Computed values

[rev-vdW-DF2//r²SCAN+rVV10] α-cristobalite SiO2(101) with 4.9 single Si-OH groups per nm², etch step (*NH)(*O)2SiF + CH3F(g) → (*O)2SiF2···*NH(CH3) (CH3F adding across the Si-N back bond; NH in place of one of the site's O neighbours), 1.63 nm² cell (remark: r2SCAN+rVV10 missed its lab check on barriers): barrier height measured from the adsorbed state = 2.42 eV, apparent activation barrier relative to the separated reactants = 2.12 eV, activation energy of the reverse reaction = 2.50 eV
[rev-vdW-DF2//r²SCAN+rVV10] stepped Si(001)-(2×1) with rebonded SB steps, H-terminated except at the reaction site, reaction Si3H8(g) → SiH(SiH3)2* + H* (dissociative adsorption) at the two atoms of the upper terrace's last dimer (bare Si and bare Si), 4.73 nm² cell (remark: r2SCAN+rVV10 missed its lab check on barriers): ΔE‡ (from the adsorbed state) = 0.26 eV, relative energy of the transition state (zero = separated reactants) = -0.26 eV, activation energy of the reverse reaction = 2.09 eV, overall energy barrier (largest rise from any state to a later one) = 0.26 eV
[optB88-vdW//r²SCAN+rVV10] amorphous Al2O3 with 7.2 OH/nm², reaction O-H* + Mo(NtBu)2(NMe2)2 → O-Mo(NtBu)2(NMe2)* + HNMe2 (Mo(NtBu)2(NMe2)2 = bis(tert-butylimido)bis(dimethylamido)molybdenum) at a full inhibitor layer of acetylacetone (enol) (bound by Hacac + OH* → C5H7O2* + H2O; 3.6 per nm²), 1.11 nm² cell (remark: not checked against measurements; a surface atom is drawn up, over an unknown barrier; an unconfirmed saddle; crowded by its periodic images; one patch of a glass that a learned potential made; the slab has a lower form): barrier height measured from the adsorbed state = 1.54 eV
[optB88-vdW//r²SCAN+rVV10] adsorbate-free Si0.5Ge0.5(100) with p(2×2) dimer buckling, reaction SiH4 → SiH3* + H*, 1.22 nm² cell (remark: r2SCAN+rVV10 missed its lab check on barriers; a lower path may exist; one random arrangement of the alloy): barrier height measured from the adsorbed state = 0.51 eV, ΔE_TS (vs. separated reactants) = 0.13 eV
[rev-vdW-DF2//r²SCAN+rVV10] amorphous HfO2 with 6.7 OH/nm², reaction O-H* + Hf(OtBu)4 → O-Hf(OtBu)3* + tBuOH (Hf(OtBu)4 = tetrakis(tert-butoxo)hafnium) at a full inhibitor layer of aniline (bound by aniline + OH* → C6H6N* + H2O; 4.2 per nm²), 1.19 nm² cell (remark: not checked against measurements; a surface atom is drawn up, over an unknown barrier; an unconfirmed saddle; crowded by its periodic images; one patch of a glass that a learned potential made): barrier height measured from the adsorbed state = 2.46 eV
[RPBE//r²SCAN+rVV10] β-Si3N4(0001) surface with 6.0 NH2 and 6.0 NH groups per nm², etch step (*N)SiF3 + H2O(g) → *NH + SiF3(OH)(g) (H2O breaking the last Si-N back bond; once the site has reacted with 2 HF; the site also has a dative bond), 1.50 nm² cell (remark: r2SCAN+rVV10 missed its lab check on barriers; the reference surface relaxed to a lower form): barrier height measured from the adsorbed state = 1.08 eV, apparent activation barrier relative to the separated reactants = 1.02 eV, energy barrier of the back reaction from the adsorbed products = 1.79 eV
[PBE0-D3(BJ) on r²SCAN+rVV10 geometries] amorphous SrTiO3, reaction Ti-O + H2O → Ti-OH + H-O of one molecule with one Ti-O bond, at the bond with the lowest transition state found (remark: barely checked against measurements; a learned potential made the glass; probably about 0.2 eV too low, to judge by coupled cluster on molecules; the search is unsure in glasses with a metal; the molecule may have easier ways to react; the attacked bond doesn't fully break; a higher saddle may lie on the way; includes the molecule's move from another atom, where it may react more easily): activation barrier ΔE‡ referenced to the molecule's most stable precursor state at the bond = 0.27 eV